According to PET-OMat-S (machine-learned potential), Y₄FeZn₃ [P4/mmm] (remark: without LO-TO splitting) has a highest optical phonon frequency at Γ of 157 cm⁻¹.